Computed values

pristine W(110), aniline adsorbed, 1.13 nm² surface unit cell by RPBE//r²SCAN+rVV10 (remark: not checked against measurements) => adsorption energy for molecular (undissociated) adsorption, negative if favorable -1.34 eV
monoclinic gallium(III) oxide, carbon interstitial, in the lowest-energy configuration along its migration path by HSE06 hybrid DFT (remark: not checked against measurements) => V_rel (q = 0) 13.3 Å^3
polar Pca2_1 HfO2(001) slab between the B faces of two TiB2(0001) electrodes shorted together, single-domain film of 8 cation layers, sharp interfaces, TiB2 (AlB2 structure) strained to the film lattice, P relative to cubic fluorite by r²SCAN+rVV10 (remark: the same calculation in HSE06 missed its lab check) => Schottky barrier for electrons ΦBn (P away from the contact) 2.46 eV, electron Schottky barrier height with polarization pointing toward the interface 2.97 eV, hole barrier Φh at the interface with negative bound polarization charge 2.61 eV, hole SBH at the interface on the head side of the polarization vector 2.10 eV
SiH3SiH2/Rh(211) by r²SCAN+rVV10//rev-vdW-DF2 (remark: the same calculation in rev-vdW-DF2 missed its lab check; some starts fell apart, so it may be short-lived; the slab's lower magnetic state isn't used) => ΔE_form (ref. SiH4(g) and H2(g)) -2.99 eV
dissociative ionization of gaseous PCl2 into PCl + Cl⁺ + 2 e⁻ by electron impact by PBE0-D3(BJ)//ωB97X-D3(BJ) (remark: not checked against measurements) => thermodynamic energy threshold E_thr at 0 K 16.34 eV
amorphous In-Ga-Zn oxide (In:Ga:Zn = 2:1:1), In atom (bonded to 6 O at 2.13 to 2.65 Å), defect-free, quenched sample 6 by HSE06 on r²SCAN geometries (remark: such values missed their lab check, which had only other elements; a learned potential made the glass) => C_Q (e²qQ/h) of ¹¹⁵In -133 MHz
an isolated pair of neutral I and Cs atoms, lowest electronic state found, head-on collision, by centre-of-mass energy by scalar-relativistic ωB97M-V (remark: not checked against measurements) => distance of closest approach at 1000 eV 0.754 Å, distance of closest approach at 3000 eV 0.539 Å
glassy InGaZnO4, Ga atom (bonded to 4 O at 1.83 to 1.93 Å) (the lower in coupling of 2 such), quenched sample no. 3, free of defects by LAK on r²SCAN geometries (remark: such values missed their lab check; a learned potential made the glass) => ⁷¹Ga C_Q 10.7 MHz
a-SiO2 with an OH site density of 4.1 sites/nm², MoCl5 adsorbed on a full inhibitor layer of methanesulfonic acid (bound by MeSO3H + OH* → CH3SO3* + H2O; 3.4 per nm²), in-plane cell area 1.45 nm², pressure of the gas 10 Pa by transition-state theory on optB88-vdW//r²SCAN+rVV10 (remark: not checked against measurements; one patch of a glass that a learned potential made; the slab has a lower form; with estimated vibrations) => log10 θeq of the intact molecule at 400 °C, neglecting reactions -7.8
Si dangling bond with two Si and one O back bonds near the Si(001)/HfO2 interface, 0.6 Å into the Si from interface 2, the lower (001) face of Si against HfO2, total charge 0, reaction: Si• + NH3 → Si-NH2 + H by r²SCAN+rVV10 + transition-state theory with a kT/h prefactor (remark: one path at one site in one model; the bonds that change differ from those named; the released atom ends up bonded, not free; not checked against measurements) => log10 kr (s⁻¹, ZPE-corrected, T = 125 °C) 6.9, log10 kr (s⁻¹, ZPE-corrected, T = 400 °C) 9.6
bare Ru(0001) surface, Cl atom (in Cl4Mo; bonded to Mo, and to 2 Ru of the surface; one of 2 alike) of the adsorbed product of the step MoCl5 → MoCl4* + Cl*, adsorbed at a surface density of 0.99 × 10¹⁴ per cm² by r²SCAN ΔSCF on r²SCAN+rVV10 geometries (remark: its lab check passed, but had no case like this; the product may have lower forms) => Cl 2p3/2 binding energy (referenced to the Fermi level, calibrated to one measured line) 199.01 eV
gas-phase reaction SiCl3(NMe2) → SiHCl3 + MeN=CH2 by CCSD(T)//PBE0-D3(BJ) (remark: not checked against measurements) => enthalpy of reaction at 298 K 164.2 kJ/mol
H-capped silicon (100)-(2×1) surface, one H on each atom of the dimers, reaction Si-H* + SiH2I2 → Si-SiH2I* + HI, in-plane cell area 1.18 nm², pressure of the gas 10 Pa by transition-state theory on optB88-vdW//r²SCAN+rVV10 (remark: r2SCAN+rVV10 missed its lab check on sticking probabilities; an upper limit; other bonds change too; the saddle may be that of another motion; with estimated vibrations) => log10 of the surface reaction rate constant relative to the adsorbed state, k in s⁻¹, T = 250 °C -1.6
bare RuAl(110) surface, P atom (in HP; bonded to H, and to 2 Ru of the surface) of reacted PH3 (split into HP (on Ru) and 2 × H (on Ru)), adsorbed at a surface density of 1.00 × 10¹⁴ per cm² by r²SCAN ΔSCF on r²SCAN+rVV10 geometries (remark: its lab check passed, but had no case like this; other products may be lower) => P 2p3/2 binding energy (referenced to the Fermi level, calibrated to one measured line) 129.06 eV
aqueous reaction with reactants CH3C(O)OOH and GeH(OH)(SiH3)2 and products CH3COOH and GeH(OH)(SiH3)(OSiH3), pure water as a continuum only, non-dissociated solutes at 1 mol/L by r²SCAN-D4/SMD//B3LYP-D4 (remark: checked against only a few measurements) => ΔrG(25 °C) -431.3 kJ/mol
gas-phase dissociation ZrCl3(Me-amd) → ZrCl3 + Me-amd, Me-amd: N,N'-dimethylacetamidinato by PBE0-D3(BJ)//ωB97X-D3(BJ) (remark: not checked against measurements) => bond dissociation energy D_0 4.63 eV
a-HfO2 with an areal fluorine density of 6.7×10¹⁴ cm⁻², reaction HfCl4* → Hf vacancy + HfCl4(g) at a top Hf atom (originally bonded to 5 F and 1 O), surface unit cell of 1.19 nm² by r²SCAN+rVV10 (remark: not checked against measurements; a state may be metastable; one patch of a glass that a learned potential made; the surface is metastable, as it has a lower form) => energy cost of releasing the etch product from the surface into the gas phase 4.06 eV
S-site Co in free-standing 2H-MoS2 single layer by rev-vdW-DF2 (remark: not checked against measurements) => formation energy when neutral (from hcp Co and α-S) 4.11 eV
hydroxylated m-ZrO2(-111) slab carrying 4.5 bridging OH per nm², reaction C3H9OSi* + H2O → C3H10OSi + OH* at a full inhibitor layer of (dimethylamino)trimethylsilane (bound by SiMe3(NMe2) + H* → SiC3H9* + C2H7N; 3.0 per nm²), in-plane cell area 1.33 nm², pressure of the gas 10 Pa by transition-state theory on r²SCAN+rVV10 (remark: this method missed its lab check on layers' densities and losses; a higher saddle may lie on the way) => Arrhenius activation energy referenced to the adsorbed state at 250 °C 0.81 eV, log10 of the attempt frequency for reaction from the adsorbed state in s⁻¹ at 250 °C 12.2, log10 of the surface reaction rate constant relative to the adsorbed state, k in s⁻¹, T = 250 °C 4.4, log10 of the reverse rate constant in s⁻¹ at 250 °C 12.0, log10 γ (γ = reaction probability per collision) at 250 °C -4.8
CH2CHCHC adsorbed on Al/Ir-terminated IrAl(110) by rev-vdW-DF2 (remark: this method missed its lab check) => ΔE_form (ref. CH4(g) and H2(g)) 4.20 eV
Al2O3 (R-3c), corundum-type structure, in tension along [10-11], other stresses relaxed by r2SCAN meta-GGA => smallest Christoffel matrix eigenvalue ρv² over all directions at 12.5% tensile strain 22.5 GPa
wurtzite gallium nitride (P6_3mc), nickel interstitial, total magnetic moment 1 μB for q = +1 and 0 μB for q = 0 by HSE06 + one-dimensional multiphonon theory (remark: from an extrapolated curve; other routes probably dominate; such values missed their lab check badly, and real capture can be far faster) => electron capture cross-section σn at 300 K via direct multiphonon emission, defect charge q = +1 before capture 8.1e-15 cm², electron capture cross-section σn at 150 K via direct multiphonon emission, defect charge q = +1 before capture 1.6e-14 cm², electron capture cross-section σn at 450 K via direct multiphonon emission, defect charge q = +1 before capture 5.2e-15 cm², electron capture coefficient Cn at 300 K by direct multiphonon capture, initial charge state +1 2.1e-07 cm³/s, Ea of the electron capture cross section around 300 K, defect initially in charge state +1 -0.03 eV
the reaction AlH(N(CH3)3)* → AlH* + N(CH3)3* on Al-terminated Al3Ti(110) by rev-vdW-DF2 (remark: this method puts whole depositions too far uphill) => reaction energy for separately adsorbed reactants and products -0.05 eV
O-vacancy defect near the interface of an amorphous Al2O3 film on amorphous SiO2, site in the amorphous Al2O3 film, 0.5 Å off interface 2, CN = 3 (Al) by HSE06 hybrid DFT (remark: one site in one model; shallow levels aren't counted; includes a wider rearrangement of the stack; a lower structure may be missing) => lowest-formation-energy charge state with the Fermi level at the valence band edge of amorphous Al2O3 2 e, q(EF = E_CBM), a-Al2O3 0.00 e
gaseous Te(SiH3), name: (silyl)tellurium by r²SCAN-D4//ωB97X-D3(BJ) (remark: not checked against measurements) => ionization energy without geometry relaxation 8.67 eV, first adiabatic ionization energy 8.53 eV, vertical first electron affinity 2.24 eV, adiabatic EA 2.36 eV, E(neutral) − E(anion) at the anion's equilibrium geometry 2.48 eV
polar o-phase (Pca21) Hf0.5Zr0.5O2 (010) film with 6 layers of metal ions and vacuum on both sides, polarization along the c axis, alternating Hf/Zr layers, coverage of 1 H2O per 27 Å² on each surface by r²SCAN+rVV10 (remark: not checked against measurements) => average cation Bader charge in cation layer 1 from the surface (averaged over both surfaces) 2.63 e, average cation Bader charge in cation layer 2 from the surface (averaged over both surfaces) 2.66 e, average cation Bader charge in cation layer 3 from the surface (averaged over both surfaces) 2.67 e
a-InZnO (In:Zn = 1:1), O atom (bonded to 3 In and 1 Zn; 3.52 Å from the defect) at an O vacancy (charge +2; the missing O was bonded to 4 In; nearest metals In at 2.1 Å, In at 2.3 Å, In at 2.3 Å, In at 2.6 Å and Zn at 3.0 Å) by LAK on r²SCAN geometries (remark: such values missed their lab check; a learned potential made the glass) => C_Q(¹⁷O) -2.46 MHz
free-standing monolayer h-BN with one H-functionalized pore (six-atom ring vacancy, one H at each of the 6 rim sites) and a single CO2 molecule on the sheet by rev-vdW-DF2 on r²SCAN+rVV10 geometries (remark: r2SCAN+rVV10 missed its lab check on the few such cases measured; bonds of the sheet break open; the molecule pulls one of the sheet's atoms from its place; one such state, which may not be the lowest) => energy relative to the free gas (chemisorbed) -0.64 eV
GaAs (F-43m) with a substitutional tellurium concentration of 1.4×10²¹ cm⁻³ (6.25% of the arsenic sublattice), periodic dopants in charge state q = 0, undoped lattice parameters from r2SCAN, w/o SOC by HSE06 on r²SCAN geometries (remark: not checked against measurements) => doped-to-undoped band velocity ratio at the Fermi surface, corrected for supercell band folding 1, spectral weight of the band crossing EF after unfolding 98 %, Te contribution to the band at the Fermi level 3.9 %, replaced-atom character of the undoped band at the Fermi surface 2.4 %
β-silicon nitride (P6_3/m), oxygen incorporated on the nitrogen sublattice, nitrogen site having 3 silicon neighbours, mean distance 1.73 Å, excess of spin-up over spin-down worth 0 μB at charge +1 and 1 μB at charge 0 by HISS (remark: one charge is never the lowest (negative U); one vibration describes it poorly; such barriers missed their lab check, and real ones can be far lower) => classical activation energy for hole capture at charge 0, from the CC diagram 1.14 eV
splitting of chemisorbed CH3CO into adsorbed CH2CO and a hydrogen adatom on Si-terminated CoSi2(111) by rev-vdW-DF2 => length of the breaking C-H bond in the transition state 1.68 Å, ν_imag of the transition state (magnitude, slab frozen) 1046 1/cm, net QTAIM charge on the adsorbate in the transition state -1.24 e, zero-point vibrational energy correction to the forward reaction barrier -0.17 eV
bare Cu(111) surface, surface Cu atom (bonded to H and 9 Cu, and to Si of the adsorbate; 0.1 Å above the adsorbate-free surface's top heavy atom) beside reacted SiH3(NiPr2) (split into C6H16NSi (on Cu) and H (on Cu)), adsorbed at a surface density of 1.14 × 10¹⁴ per cm² by r²SCAN+rVV10 (remark: other products may be lower) => length of the Cu–H bond 1.68 Å, shortest Cu–Cu bond length 2.51 Å, d_max(Cu–Cu) 2.59 Å, Cu–Si bond length to the adsorbate 2.36 Å